Calculated properties

| compound | symmetry | system | functional | remark | E_vac − E_CBM [eV] |
|---|---|---|---|---|---|
| Hf2Sn2Se3S5 | No. 8 | two-dimensional structure, 1L nanosheet | PBE+D3(BJ) | doubtful | 6.10 |
| orthorhombic SrCuO2 | - | (001) surface, film 4.0 angstroms in thickness | DFT-PBE | - | 3.83 |
| beta-Ge3N4 | - | (0001) surface, film 6.2 angstroms in thickness | DFT-PBE | - | 5.12 |
| Ta3N5 | - | film, in (001) orientation,, ca. 10 Å thick, outermost tantalum exchanged for antimony | HSE06@PBE | - | 4.24 |